Calculated properties

Cu2CdSiS4 (P21/m), (001) surface | r²SCAN+rVV10 | ionisation energy 5.31 eV
LuAgI4 (P2/c), (100) surface | r²SCAN | ionisation energy 6.60 eV
InVTe2O8 (#14), (100) slab | r²SCAN+rVV10 | ionisation energy 7.41 eV
calcium magnesium selenide (CaMgSe2) (#166), (10-14) slab | r²SCAN+rVV10 | ionisation energy 5.19 eV
TlGa5(OH)6F12 (#2), (010) slab | r²SCAN | ionisation energy 8.27 eV
CsTh2As2P (#164), (0001) slab | r²SCAN+rVV10 | ionisation energy 1.67 eV
AcSCl (#61), (010) slab | r²SCAN+rVV10 | ionisation energy 6.20 eV
barium yttrium sulfide (BaY2S4) (#62), (100) slab | r²SCAN+rVV10 | ionisation energy 4.77 eV
Mn2Cr5SbO12 (#164), (10-10) slab | r²SCAN | ionisation energy 4.88 eV
CuPSe2 (P21/c), (100) surface | r²SCAN+rVV10 | ionisation energy 5.11 eV
Ca2GeO4 (#55), (111) slab | r²SCAN | ionisation energy 4.66 eV
magnesium cobalt aluminum oxide (MgCoAlO4) (#91), (110) slab, spin polarisation off | r²SCAN | ionisation energy 5.19 eV